Calculated properties

crystal  symmetry  system  theory  remark  result
trigonal Al₂Mg₂Se₅  P3̄m1  hole-type charge carriers  HSE06 + spin-orbit coupling  -  Seebeck coefficient at 900 K and a carrier concentration of 1e+18 cm⁻³ 657 μV/K; Seebeck coefficient at 900 K and a carrier concentration of 1e+19 cm⁻³ 460 μV/K; Seebeck coefficient at 900 K and a carrier concentration of 1e+20 cm⁻³ 275 μV/K; Seebeck coefficient at 900 K and a carrier concentration of 1e+21 cm⁻³ 136 μV/K
rhombohedral BaF₆Ti  R3̄m  free carriers (electrons)  HSE06 + spin-orbit coupling  The electrons are so heavy that they may hop rather than move in bands, which the calculation assumes  Seebeck coefficient at 900 K and a carrier concentration of 1e+18 cm⁻³ -875 μV/K; Seebeck coefficient at 900 K and a carrier concentration of 1e+19 cm⁻³ -677 μV/K; Seebeck coefficient at 900 K and a carrier concentration of 1e+20 cm⁻³ -478 μV/K; Seebeck coefficient at 900 K and a carrier concentration of 1e+21 cm⁻³ -279 μV/K
monoclinic Ag₂Ga₂STe₃  C2  free carriers (electrons)  HSE06 + spin-orbit coupling  -  Seebeck coefficient at 900 K and a carrier concentration of 1e+18 cm⁻³ -385 μV/K; Seebeck coefficient at 900 K and a carrier concentration of 1e+19 cm⁻³ -201 μV/K; Seebeck coefficient at 900 K and a carrier concentration of 1e+20 cm⁻³ -93 μV/K
chalcopyrite N₂NaP  I4̄2d  free carriers (electrons)  HSE06 + spin-orbit coupling  -  Seebeck coefficient at 900 K and a carrier concentration of 1e+18 cm⁻³ -626 μV/K; Seebeck coefficient at 900 K and a carrier concentration of 1e+19 cm⁻³ -428 μV/K; Seebeck coefficient at 900 K and a carrier concentration of 1e+20 cm⁻³ -237 μV/K; Seebeck coefficient at 900 K and a carrier concentration of 1e+21 cm⁻³ -95 μV/K
tetragonal Ca₃Ga₂O₆  I4/mmm  hole-type charge carriers  HSE06 + spin-orbit coupling  -  Seebeck coefficient at 900 K and a carrier concentration of 1e+18 cm⁻³ 707 μV/K; Seebeck coefficient at 900 K and a carrier concentration of 1e+19 cm⁻³ 510 μV/K; Seebeck coefficient at 900 K and a carrier concentration of 1e+20 cm⁻³ 316 μV/K; Seebeck coefficient at 900 K and a carrier concentration of 1e+21 cm⁻³ 165 μV/K
orthorhombic Ba₃Ga₂N₄  Pnna  hole-type charge carriers  r²SCAN + spin-orbit coupling  -  Seebeck coefficient at 900 K and a carrier concentration of 1e+18 cm⁻³ 807 μV/K; Seebeck coefficient at 900 K and a carrier concentration of 1e+19 cm⁻³ 609 μV/K; Seebeck coefficient at 900 K and a carrier concentration of 1e+20 cm⁻³ 411 μV/K; Seebeck coefficient at 900 K and a carrier concentration of 1e+21 cm⁻³ 216 μV/K
orthorhombic BaCaN₃Ta  Cmcm  hole-type charge carriers  HSE06 + spin-orbit coupling  -  Seebeck coefficient at 900 K and a carrier concentration of 1e+18 cm⁻³ 795 μV/K; Seebeck coefficient at 900 K and a carrier concentration of 1e+19 cm⁻³ 597 μV/K; Seebeck coefficient at 900 K and a carrier concentration of 1e+20 cm⁻³ 399 μV/K; Seebeck coefficient at 900 K and a carrier concentration of 1e+21 cm⁻³ 208 μV/K
monoclinic Cd₅HgO₆  C2/m  hole-type charge carriers  r²SCAN + spin-orbit coupling  The undoped crystal's own electrons and holes change the coefficient by 10 μV/K or more up to 10²¹ per cm³ at 300 K, up to 10²¹ at 600 K and up to 10²¹ at 900 K, and the second set's often at heavier doping and lower temperature too. Those values hang on the overlap, and on giving electrons and holes the same relaxation time. r2SCAN can close a real gap  Seebeck coefficient at 900 K and a carrier concentration of 1e+18 cm⁻³ -1 μV/K; Seebeck coefficient at 900 K and a carrier concentration of 1e+19 cm⁻³ 1 μV/K; Seebeck coefficient at 900 K and a carrier concentration of 1e+20 cm⁻³ 15 μV/K; Seebeck coefficient at 900 K and a carrier concentration of 1e+21 cm⁻³ 105 μV/K
hexagonal MoN₂  P6̄m2  free carriers (electrons)  HSE06 + spin-orbit coupling  -  Seebeck coefficient at 900 K and a carrier concentration of 1e+18 cm⁻³ -659 μV/K; Seebeck coefficient at 900 K and a carrier concentration of 1e+19 cm⁻³ -465 μV/K; Seebeck coefficient at 900 K and a carrier concentration of 1e+20 cm⁻³ -276 μV/K; Seebeck coefficient at 900 K and a carrier concentration of 1e+21 cm⁻³ -145 μV/K
AgSnAsTe3  P21/m  electrons  r²SCAN + spin-orbit coupling  The undoped crystal's own electrons and holes change the coefficient by 10 μV/K or more up to 10¹⁹ per cm³ at 600 K and up to 10²⁰ at 900 K, and the second set's often at heavier doping and lower temperature too. Those values hang on the gap, and on giving electrons and holes the same relaxation time. r2SCAN usually makes a gap too narrow. HSE06 gives these bands a gap of 0.54 eV  Seebeck coefficient at 900 K and a carrier concentration of 1e+18 cm⁻³ -110 μV/K; Seebeck coefficient at 900 K and a carrier concentration of 1e+19 cm⁻³ -151 μV/K; Seebeck coefficient at 900 K and a carrier concentration of 1e+20 cm⁻³ -244 μV/K; Seebeck coefficient at 900 K and a carrier concentration of 1e+21 cm⁻³ -111 μV/K
rhombohedral Sb₂SnTe₄  R3̄m  hole-type charge carriers  HSE06 + spin-orbit coupling  -  Seebeck coefficient at 900 K and a carrier concentration of 1e+18 cm⁻³ 99 μV/K; Seebeck coefficient at 900 K and a carrier concentration of 1e+19 cm⁻³ 202 μV/K; Seebeck coefficient at 900 K and a carrier concentration of 1e+20 cm⁻³ 235 μV/K; Seebeck coefficient at 900 K and a carrier concentration of 1e+21 cm⁻³ 89 μV/K
orthorhombic Ag₂S₄SnSr  I222  hole-type charge carriers  r²SCAN + spin-orbit coupling  The undoped crystal's own electrons and holes change the coefficient by 10 μV/K or more up to 10¹⁸ per cm³ at 600 K and up to 10¹⁹ at 900 K, and the second set's often at heavier doping and lower temperature too. Those values hang on the gap, and on giving electrons and holes the same relaxation time. r2SCAN usually makes a gap too narrow. HSE06 gives these bands a gap of 1.11 eV  Seebeck coefficient at 900 K and a carrier concentration of 1e+18 cm⁻³ 164 μV/K; Seebeck coefficient at 900 K and a carrier concentration of 1e+19 cm⁻³ 340 μV/K; Seebeck coefficient at 900 K and a carrier concentration of 1e+20 cm⁻³ 170 μV/K
hexagonal BaO₉Si₄  P6̄c2  hole-type charge carriers  r²SCAN + spin-orbit coupling  -  Seebeck coefficient at 900 K and a carrier concentration of 1e+18 cm⁻³ 802 μV/K; Seebeck coefficient at 900 K and a carrier concentration of 1e+19 cm⁻³ 603 μV/K; Seebeck coefficient at 900 K and a carrier concentration of 1e+20 cm⁻³ 405 μV/K; Seebeck coefficient at 900 K and a carrier concentration of 1e+21 cm⁻³ 210 μV/K
cubic BaO₃Sn  -  hole-type charge carriers  HSE06 + spin-orbit coupling  -  Seebeck coefficient at 900 K and a carrier concentration of 1e+18 cm⁻³ 862 μV/K; Seebeck coefficient at 900 K and a carrier concentration of 1e+19 cm⁻³ 664 μV/K; Seebeck coefficient at 900 K and a carrier concentration of 1e+20 cm⁻³ 466 μV/K; Seebeck coefficient at 900 K and a carrier concentration of 1e+21 cm⁻³ 271 μV/K
tetragonal B₄H₂₀K₂MgN₄  I4₁/a  hole-type charge carriers  HSE06 + spin-orbit coupling  The holes are so heavy that they may hop rather than move in bands, which the calculation assumes  Seebeck coefficient at 900 K and a carrier concentration of 1e+18 cm⁻³ 815 μV/K; Seebeck coefficient at 900 K and a carrier concentration of 1e+19 cm⁻³ 616 μV/K; Seebeck coefficient at 900 K and a carrier concentration of 1e+20 cm⁻³ 418 μV/K; Seebeck coefficient at 900 K and a carrier concentration of 1e+21 cm⁻³ 218 μV/K
cubic TeZn  F4̄3m  hole-type charge carriers  HSE06 + spin-orbit coupling  -  Seebeck coefficient at 900 K and a carrier concentration of 1e+18 cm⁻³ 604 μV/K; Seebeck coefficient at 900 K and a carrier concentration of 1e+19 cm⁻³ 406 μV/K; Seebeck coefficient at 900 K and a carrier concentration of 1e+20 cm⁻³ 218 μV/K; Seebeck coefficient at 900 K and a carrier concentration of 1e+21 cm⁻³ 83 μV/K
Hg2SnSiP4  I-4  holes  HSE06 + spin-orbit coupling  -  Seebeck coefficient at 900 K and a carrier concentration of 1e+18 cm⁻³ 700 μV/K; Seebeck coefficient at 900 K and a carrier concentration of 1e+19 cm⁻³ 505 μV/K; Seebeck coefficient at 900 K and a carrier concentration of 1e+20 cm⁻³ 311 μV/K; Seebeck coefficient at 900 K and a carrier concentration of 1e+21 cm⁻³ 139 μV/K
trigonal BaMgO₂  P3₁21  free carriers (electrons)  HSE06 + spin-orbit coupling  -  Seebeck coefficient at 900 K and a carrier concentration of 1e+18 cm⁻³ -532 μV/K; Seebeck coefficient at 900 K and a carrier concentration of 1e+19 cm⁻³ -336 μV/K; Seebeck coefficient at 900 K and a carrier concentration of 1e+20 cm⁻³ -155 μV/K
monoclinic O₇Ta₂Th  C2/m  free carriers (electrons)  HSE06 + spin-orbit coupling  -  Seebeck coefficient at 900 K and a carrier concentration of 1e+18 cm⁻³ -664 μV/K; Seebeck coefficient at 900 K and a carrier concentration of 1e+19 cm⁻³ -466 μV/K; Seebeck coefficient at 900 K and a carrier concentration of 1e+20 cm⁻³ -268 μV/K; Seebeck coefficient at 900 K and a carrier concentration of 1e+21 cm⁻³ -86 μV/K
Cs2Pb(NO3)2Cl2  I41/amd  holes  r²SCAN + spin-orbit coupling  -  Seebeck coefficient at 900 K and a carrier concentration of 1e+18 cm⁻³ 568 μV/K; Seebeck coefficient at 900 K and a carrier concentration of 1e+19 cm⁻³ 370 μV/K; Seebeck coefficient at 900 K and a carrier concentration of 1e+20 cm⁻³ 174 μV/K; Seebeck coefficient at 900 K and a carrier concentration of 1e+21 cm⁻³ 29 μV/K
cubic AsGa₄Sb₃  P4̄3m  free carriers (electrons)  HSE06 + spin-orbit coupling  -  Seebeck coefficient at 900 K and a carrier concentration of 1e+18 cm⁻³ -85 μV/K; Seebeck coefficient at 900 K and a carrier concentration of 1e+19 cm⁻³ -181 μV/K; Seebeck coefficient at 900 K and a carrier concentration of 1e+20 cm⁻³ -94 μV/K
monoclinic As₂Mo₂O₁₂Sr  P2₁/c  free carriers (electrons)  r²SCAN + spin-orbit coupling  -  Seebeck coefficient at 900 K and a carrier concentration of 1e+18 cm⁻³ -806 μV/K; Seebeck coefficient at 900 K and a carrier concentration of 1e+19 cm⁻³ -608 μV/K; Seebeck coefficient at 900 K and a carrier concentration of 1e+20 cm⁻³ -409 μV/K; Seebeck coefficient at 900 K and a carrier concentration of 1e+21 cm⁻³ -213 μV/K
Ca6Se5S  C2/m  holes  HSE06 + spin-orbit coupling  -  Seebeck coefficient at 900 K and a carrier concentration of 1e+18 cm⁻³ 636 μV/K; Seebeck coefficient at 900 K and a carrier concentration of 1e+19 cm⁻³ 438 μV/K; Seebeck coefficient at 900 K and a carrier concentration of 1e+20 cm⁻³ 247 μV/K; Seebeck coefficient at 900 K and a carrier concentration of 1e+21 cm⁻³ 102 μV/K
Ca4MgAl2Si3O14  P1  holes  r²SCAN + spin-orbit coupling  The holes are so heavy that they may hop rather than move in bands, which the calculation assumes  Seebeck coefficient at 900 K and a carrier concentration of 1e+18 cm⁻³ 766 μV/K; Seebeck coefficient at 900 K and a carrier concentration of 1e+19 cm⁻³ 567 μV/K; Seebeck coefficient at 900 K and a carrier concentration of 1e+20 cm⁻³ 368 μV/K; Seebeck coefficient at 900 K and a carrier concentration of 1e+21 cm⁻³ 165 μV/K
monoclinic In₃Sc₂Se₆Y  C2/m  free carriers (electrons)  r²SCAN + spin-orbit coupling  The undoped crystal's own electrons and holes change the coefficient by 10 μV/K or more up to 10¹⁹ per cm³ at 600 K and up to 10²⁰ at 900 K, and the second set's often at heavier doping and lower temperature too. Those values, of which some even have their sign reversed, hang on the gap, and on giving electrons and holes the same relaxation time. r2SCAN usually makes a gap too narrow  Seebeck coefficient at 900 K and a carrier concentration of 1e+18 cm⁻³ 158 μV/K; Seebeck coefficient at 900 K and a carrier concentration of 1e+19 cm⁻³ -8 μV/K; Seebeck coefficient at 900 K and a carrier concentration of 1e+20 cm⁻³ -352 μV/K; Seebeck coefficient at 900 K and a carrier concentration of 1e+21 cm⁻³ -183 μV/K
trigonal Cu₂LiP₂Sm  P3̄m1  hole-type charge carriers  r²SCAN + spin-orbit coupling  The undoped crystal's own electrons and holes change the coefficient by 10 μV/K or more up to 10²¹ per cm³ at 300 K, up to 10²¹ at 600 K and up to 10²¹ at 900 K, and the second set's often at heavier doping and lower temperature too. Those values, of which some even have their sign reversed, hang on the overlap, and on giving electrons and holes the same relaxation time. r2SCAN can close a real gap. In the DFT code and without spin-orbit coupling, HSE06 gives these bands no gap  Seebeck coefficient at 900 K and a carrier concentration of 1e+18 cm⁻³ -5 μV/K; Seebeck coefficient at 900 K and a carrier concentration of 1e+19 cm⁻³ -5 μV/K; Seebeck coefficient at 900 K and a carrier concentration of 1e+20 cm⁻³ -1 μV/K; Seebeck coefficient at 900 K and a carrier concentration of 1e+21 cm⁻³ 35 μV/K
cubic Cd₈SeTe₇  F4̄3m  free carriers (electrons)  HSE06 + spin-orbit coupling  -  Seebeck coefficient at 900 K and a carrier concentration of 1e+18 cm⁻³ -360 μV/K; Seebeck coefficient at 900 K and a carrier concentration of 1e+19 cm⁻³ -178 μV/K; Seebeck coefficient at 900 K and a carrier concentration of 1e+20 cm⁻³ -63 μV/K
triclinic CdC₂O₂N₂H₆I₂  P1̄  free carriers (electrons)  r²SCAN + spin-orbit coupling  -  Seebeck coefficient at 900 K and a carrier concentration of 1e+18 cm⁻³ -718 μV/K; Seebeck coefficient at 900 K and a carrier concentration of 1e+19 cm⁻³ -520 μV/K; Seebeck coefficient at 900 K and a carrier concentration of 1e+20 cm⁻³ -322 μV/K; Seebeck coefficient at 900 K and a carrier concentration of 1e+21 cm⁻³ -130 μV/K
orthorhombic CdHg₂S₂Se  Cmc2₁  free carriers (electrons)  r²SCAN + spin-orbit coupling  The undoped crystal's own electrons and holes change the coefficient by 10 μV/K or more up to 10¹⁸ per cm³ at 600 K and up to 10¹⁸ at 900 K, and the second set's often at heavier doping and lower temperature too. Those values hang on the gap, and on giving electrons and holes the same relaxation time. r2SCAN usually makes a gap too narrow. HSE06 gives these bands a gap of 0.79 eV  Seebeck coefficient at 900 K and a carrier concentration of 1e+18 cm⁻³ -143 μV/K; Seebeck coefficient at 900 K and a carrier concentration of 1e+19 cm⁻³ -125 μV/K
hexagonal AgGeLa₃S₇  P6₃  hole-type charge carriers  r²SCAN + spin-orbit coupling  -  Seebeck coefficient at 900 K and a carrier concentration of 1e+18 cm⁻³ 734 μV/K; Seebeck coefficient at 900 K and a carrier concentration of 1e+19 cm⁻³ 536 μV/K; Seebeck coefficient at 900 K and a carrier concentration of 1e+20 cm⁻³ 339 μV/K; Seebeck coefficient at 900 K and a carrier concentration of 1e+21 cm⁻³ 148 μV/K
monoclinic BGa₇N₈  Cm  hole-type charge carriers  HSE06 + spin-orbit coupling  -  Seebeck coefficient at 900 K and a carrier concentration of 1e+18 cm⁻³ 771 μV/K; Seebeck coefficient at 900 K and a carrier concentration of 1e+19 cm⁻³ 573 μV/K; Seebeck coefficient at 900 K and a carrier concentration of 1e+20 cm⁻³ 376 μV/K; Seebeck coefficient at 900 K and a carrier concentration of 1e+21 cm⁻³ 189 μV/K
rhombohedral LuTe₂Tl  R3̄m  hole-type charge carriers  r²SCAN + spin-orbit coupling  The undoped crystal's own electrons and holes change the coefficient by 10 μV/K or more up to 10¹⁸ per cm³ at 900 K, and the second set's often at heavier doping and lower temperature too. Those values hang on the gap, and on giving electrons and holes the same relaxation time. r2SCAN usually makes a gap too narrow. HSE06 gives these bands a gap of 0.79 eV  Seebeck coefficient at 900 K and a carrier concentration of 1e+18 cm⁻³ 196 μV/K; Seebeck coefficient at 900 K and a carrier concentration of 1e+19 cm⁻³ 237 μV/K; Seebeck coefficient at 900 K and a carrier concentration of 1e+20 cm⁻³ 97 μV/K